Calculated properties

Q: What does DFT-PBEsol give for monoclinic SrPbCdO2Br2 (space group Cm) (on the lattice of BaPbCdO2Br2)?
A: The minimum optical phonon frequency ω_min at the Γ point (imaginary modes negative) is 47.45 1/cm.

Q: What does SevenNet-0 (machine-learned potential) give for NbO (space group Pm-3m) (+2% biaxial strain in the (110) plane)?
A: The minimum optical phonon frequency ω_min at the Γ point (imaginary modes negative) is 50.57 1/cm.

Q: What does DFT-HSE06 give for LuH2S2Cl (space group P21/m)?
A: The minimum optical phonon frequency ω_min at the Γ point (imaginary modes negative) is 63.66 1/cm.

Task: estimate the DFT-HSE06 result for orthorhombic Mg2SnO4 (space group Imma).
Answer: minimum optical phonon frequency ω_min at the Γ point (imaginary modes negative) 115.1 1/cm

Task: estimate the PET-MAD-S 1.6 (machine-learned potential) result for orthorhombic Ta3Ir5 (space group Amm2) (at 6 GPa).
Answer: minimum optical phonon frequency ω_min at the Γ point (imaginary modes negative) 78.25 1/cm

Q: What does SevenNet-0 (machine-learned potential) give for hexagonal Sc2AuZnSi2 (space group P-6m2) (on the lattice of La2AuZnSi2)?
A: The minimum optical phonon frequency ω_min at the Γ point (imaginary modes negative) is -36.85 1/cm.

Task: estimate the HSE06+D3(BJ) result for tetragonal Se (space group P4_2/mnm).
Answer: minimum optical phonon frequency ω_min at the Γ point (imaginary modes negative) -47.86 1/cm

Q: What does PET-MAD-S 1.6 (machine-learned potential) give for orthorhombic Cu2SnTe3 (space group Imm2) (+0.8% biaxial strain in the (001) plane)?
A: The minimum optical phonon frequency ω_min at the Γ point (imaginary modes negative) is 48.27 1/cm.

Q: What does DFT-PBEsol give for monoclinic Ta4CN3 (space group Pm)?
A: The minimum optical phonon frequency ω_min at the Γ point (imaginary modes negative) is 93.39 1/cm, the dimensionless electron–phonon coupling λel-ph is 1.148 and the electron mean free path at 300 K is 2.002 nm.

Q: What does DFT-r2SCAN give for tetragonal Pb3Sn2SeTe4 (space group I4mm) (-1.2% uniaxial strain along [100]) (remark: doubtful: the cell may not be fully relaxed)?
A: The minimum optical phonon frequency ω_min at the Γ point (imaginary modes negative) is -43.10 1/cm.

Task: estimate the MACE-MPA-0+D3(BJ) (machine-learned potential) result for rhombohedral CaAgSeCl (space group R-3m).
Answer: minimum optical phonon frequency ω_min at the Γ point (imaginary modes negative) 46.04 1/cm

Task: estimate the PET-OMat-S (machine-learned potential) result for cubic MoNi2 (space group Fd-3m).
Answer: minimum optical phonon frequency ω_min at the Γ point (imaginary modes negative) 99.33 1/cm

Q: What does DFT-PBEsol give for tetragonal AgIrZn2 (space group I-4m2)?
A: The minimum optical phonon frequency ω_min at the Γ point (imaginary modes negative) is 103.9 1/cm.

Task: estimate the r2SCAN+D3(BJ) result for HfVSe2Te2 (space group P2/m) (on the lattice of HfZrSe2Te2).
Answer: minimum optical phonon frequency ω_min at the Γ point (imaginary modes negative) 66.36 1/cm

Q: What does PET-OMat-S (machine-learned potential) give for tetragonal ordered Mg0.5Zn0.5Ga3 (space group P4/mmm)?
A: The minimum optical phonon frequency ω_min at the Γ point (imaginary modes negative) is 44.06 1/cm.

Task: estimate the DFT-r2SCAN result for triclinic ScBi2SbS6 (space group P1) (-1.2% uniaxial strain along [001]).
Answer: minimum optical phonon frequency ω_min at the Γ point (imaginary modes negative) 36.51 1/cm, mean electronic dielectric constant ε∞ 9.071 and zero-frequency electronic refractive index (directional average) 3.012